Computed values

## ZnRu12Fe4V6Ta2Ge7 (F-43m), double counting: fixed, bands: r2scan, kelvin: 600
r2SCAN+DMFT at 600 K with a fixed double counting, paramagnetic results
gap in the paramagnetic DMFT spectral function: 0.0 eV
largest persistent on-site moment along one axis in the paramagnetic DMFT solution: 1.09 μ_B
highest DMFT-calculated instantaneous local moment along the quantization axis: 1.89 μ_B

## FeLaGeSi (Cmcm), double counting: fixed, bands: r2scan, kelvin: 600
r2SCAN+DMFT at 600 K with a fixed double counting, paramagnetic results
gap in the paramagnetic DMFT spectral function: 0.0 eV
largest persistent on-site moment along one axis in the paramagnetic DMFT solution: 1.49 μ_B
highest DMFT-calculated instantaneous local moment along the quantization axis: 2.22 μ_B

## NbTi5C5 (C2/m)
r2SCAN+DMFT at 600 K with a fixed double counting, paramagnetic results
gap in the paramagnetic DMFT spectral function: 0.0 eV
correlation-induced mass enhancement calculated with DMFT: 1.12
γ per formula unit (DMFT): 9.3 mJ/(mol K²)
highest DMFT-calculated instantaneous local moment along the quantization axis: 1.64 μ_B
largest persistent on-site moment along one axis in the paramagnetic DMFT solution: 0.10 μ_B

## RuVAs (Pnma), double counting: fixed, bands: pbesol, kelvin: 600
PBEsol+DMFT at 600 K with a fixed double counting, paramagnetic results
gap in the paramagnetic DMFT spectral function: 0.0 eV
correlation-induced mass enhancement calculated with DMFT: 1.96
γ per formula unit (DMFT): 14.7 mJ/(mol K²)
largest persistent on-site moment along one axis in the paramagnetic DMFT solution: 0.94 μ_B
highest DMFT-calculated instantaneous local moment along the quantization axis: 2.11 μ_B

## PdTe4 (Pmna)
PBEsol+DMFT at 600 K with a fixed double counting, paramagnetic results
gap in the paramagnetic DMFT spectral function: 0.0 eV
correlation-induced mass enhancement calculated with DMFT: 1.01
γ per formula unit (DMFT): 5.3 mJ/(mol K²)
highest DMFT-calculated instantaneous local moment along the quantization axis: 0.82 μ_B
largest persistent on-site moment along one axis in the paramagnetic DMFT solution: 0.03 μ_B

## Al2NiFe (Fm-3m), double counting: fixed, kelvin: 600
PBEsol+DMFT at 600 K with a fixed double counting, paramagnetic results
gap in the paramagnetic DMFT spectral function: 0.0 eV
correlation-induced mass enhancement calculated with DMFT: 1.80
γ per formula unit (DMFT): 10.7 mJ/(mol K²)
largest persistent on-site moment along one axis in the paramagnetic DMFT solution: 0.50 μ_B
highest DMFT-calculated instantaneous local moment along the quantization axis: 1.68 μ_B

## SnIn4Fe6MnO18 (P312), double counting: following, kelvin: 600
PBEsol+DMFT at 600 K, paramagnetic results
gap in the paramagnetic DMFT spectral function: 2.7 eV
largest persistent on-site moment along one axis in the paramagnetic DMFT solution: 4.85 μ_B
highest DMFT-calculated instantaneous local moment along the quantization axis: 4.87 μ_B

## CoVLiGe (F-43m), double counting: fixed, bands: pbesol, kelvin: 600
PBEsol+DMFT at 600 K with a fixed double counting, paramagnetic results
gap in the paramagnetic DMFT spectral function: 0.0 eV
correlation-induced mass enhancement calculated with DMFT: 1.88
γ per formula unit (DMFT): 40.4 mJ/(mol K²)
largest persistent on-site moment along one axis in the paramagnetic DMFT solution: 1.16 μ_B
highest DMFT-calculated instantaneous local moment along the quantization axis: 2.18 μ_B

## Ru4Fe3Ta (P-6m2), double counting: fixed, bands: r2scan, kelvin: 600
r2SCAN+DMFT at 600 K with a fixed double counting, paramagnetic results
gap in the paramagnetic DMFT spectral function: 0.0 eV
largest persistent on-site moment along one axis in the paramagnetic DMFT solution: 0.70 μ_B
highest DMFT-calculated instantaneous local moment along the quantization axis: 2.00 μ_B

## Fe5Ni5Si6 (Amm2), double counting: fixed, bands: r2scan, kelvin: 300
r2SCAN+DMFT at 300 K with a fixed double counting, paramagnetic results
gap in the paramagnetic DMFT spectral function: 0.0 eV
largest persistent on-site moment along one axis in the paramagnetic DMFT solution: 0.71 μ_B
highest DMFT-calculated instantaneous local moment along the quantization axis: 1.89 μ_B

## CaCoN (P42/mmc), double counting: fixed, bands: pbesol, kelvin: 600
PBEsol+DMFT at 600 K with no U on the anions and a fixed double counting, paramagnetic results
gap in the paramagnetic DMFT spectral function: 0.0 eV
correlation-induced mass enhancement calculated with DMFT: 2.71
γ per formula unit (DMFT): 21.0 mJ/(mol K²)
largest persistent on-site moment along one axis in the paramagnetic DMFT solution: 0.86 μ_B
highest DMFT-calculated instantaneous local moment along the quantization axis: 1.56 μ_B

## LaTiN2 (P4/nmm), double counting: following, bands: pbesol, kelvin: 600
PBEsol+DMFT at 600 K, paramagnetic results
gap in the paramagnetic DMFT spectral function: 0.0 eV
correlation-induced mass enhancement calculated with DMFT: 1.05
γ per formula unit (DMFT): 2.8 mJ/(mol K²)
largest persistent on-site moment along one axis in the paramagnetic DMFT solution: 0.04 μ_B
highest DMFT-calculated instantaneous local moment along the quantization axis: 1.35 μ_B

## V2AcLi2O6 (P4/mmm), double counting: following, bands: r2scan, kelvin: 600
r2SCAN+DMFT at 600 K, paramagnetic results
gap in the paramagnetic DMFT spectral function: 0.0 eV
largest persistent on-site moment along one axis in the paramagnetic DMFT solution: 0.99 μ_B
highest DMFT-calculated instantaneous local moment along the quantization axis: 1.75 μ_B

## TiMoFe4 (F-43m), double counting: fixed, bands: pbesol, kelvin: 600
PBEsol+DMFT at 600 K with a fixed double counting, paramagnetic results
gap in the paramagnetic DMFT spectral function: 0.0 eV
correlation-induced mass enhancement calculated with DMFT: 1.99
γ per formula unit (DMFT): 56.0 mJ/(mol K²)
largest persistent on-site moment along one axis in the paramagnetic DMFT solution: 0.85 μ_B
highest DMFT-calculated instantaneous local moment along the quantization axis: 2.01 μ_B

## TiGeSi (Cmcm)
PBEsol+DMFT at 600 K with a fixed double counting, paramagnetic results
gap in the paramagnetic DMFT spectral function: 0.0 eV
correlation-induced mass enhancement calculated with DMFT: 1.13
γ per formula unit (DMFT): 2.0 mJ/(mol K²)
highest DMFT-calculated instantaneous local moment along the quantization axis: 1.64 μ_B
largest persistent on-site moment along one axis in the paramagnetic DMFT solution: 0.06 μ_B

## calcite-type vanadium borate, double counting: following, bands: pbesol, kelvin: 600
PBEsol+DMFT at 600 K with no U on the anions, paramagnetic results
gap in the paramagnetic DMFT spectral function: 0.8 eV
largest persistent on-site moment along one axis in the paramagnetic DMFT solution: 1.98 μ_B
highest DMFT-calculated instantaneous local moment along the quantization axis: 2.21 μ_B

## Pt5Ni6 (P1)
PBEsol+DMFT at 600 K with a fixed double counting, paramagnetic results
gap in the paramagnetic DMFT spectral function: 0.0 eV
correlation-induced mass enhancement calculated with DMFT: 1.68
γ per formula unit (DMFT): 98.0 mJ/(mol K²)
highest DMFT-calculated instantaneous local moment along the quantization axis: 1.07 μ_B
largest persistent on-site moment along one axis in the paramagnetic DMFT solution: 0.36 μ_B

## AlIn2MnTi4 (P4/mmm), double counting: fixed, bands: r2scan, kelvin: 600
r2SCAN+DMFT at 600 K with a fixed double counting, paramagnetic results
gap in the paramagnetic DMFT spectral function: 0.0 eV
correlation-induced mass enhancement calculated with DMFT: 1.27
γ per formula unit (DMFT): 13.3 mJ/(mol K²)
largest persistent on-site moment along one axis in the paramagnetic DMFT solution: 0.30 μ_B
highest DMFT-calculated instantaneous local moment along the quantization axis: 1.97 μ_B

## Co13Ca3C2 (P6/mmm), double counting: fixed, bands: r2scan, kelvin: 600
r2SCAN+DMFT at 600 K with a fixed double counting, paramagnetic results
gap in the paramagnetic DMFT spectral function: 0.0 eV
largest persistent on-site moment along one axis in the paramagnetic DMFT solution: 0.90 μ_B
highest DMFT-calculated instantaneous local moment along the quantization axis: 1.58 μ_B

## cubic perovskite CrBaO3, double counting: following, bands: r2scan, kelvin: 600
r2SCAN+DMFT at 600 K, paramagnetic results
gap in the paramagnetic DMFT spectral function: 0.0 eV
largest persistent on-site moment along one axis in the paramagnetic DMFT solution: 1.78 μ_B
highest DMFT-calculated instantaneous local moment along the quantization axis: 2.32 μ_B

## PdLi23Te12 (Pmm2), double counting: fixed, bands: r2scan, kelvin: 600
r2SCAN+DMFT at 600 K with a fixed double counting, paramagnetic results
gap in the paramagnetic DMFT spectral function: 0.0 eV
correlation-induced mass enhancement calculated with DMFT: 1.20
γ per formula unit (DMFT): 12.9 mJ/(mol K²)
largest persistent on-site moment along one axis in the paramagnetic DMFT solution: 0.20 μ_B
highest DMFT-calculated instantaneous local moment along the quantization axis: 0.72 μ_B

## Al11Ni12Si (P-3m1)
r2SCAN+DMFT at 600 K with a fixed double counting, paramagnetic results
gap in the paramagnetic DMFT spectral function: 0.0 eV
correlation-induced mass enhancement calculated with DMFT: 1.14
γ per formula unit (DMFT): 23.2 mJ/(mol K²)
highest DMFT-calculated instantaneous local moment along the quantization axis: 0.91 μ_B
largest persistent on-site moment along one axis in the paramagnetic DMFT solution: 0.04 μ_B

## filled skutterudite Fe4CaAs12, double counting: fixed, bands: r2scan, kelvin: 600
r2SCAN+DMFT at 600 K with a fixed double counting, paramagnetic results
gap in the paramagnetic DMFT spectral function: 0.0 eV
correlation-induced mass enhancement calculated with DMFT: 1.49

## MnS2 (Pa-3), double counting: fixed, bands: r2scan, kelvin: 600
r2SCAN+DMFT at 600 K with a fixed double counting, paramagnetic results
gap in the paramagnetic DMFT spectral function: 0.0 eV
largest persistent on-site moment along one axis in the paramagnetic DMFT solution: 1.10 μ_B
highest DMFT-calculated instantaneous local moment along the quantization axis: 1.79 μ_B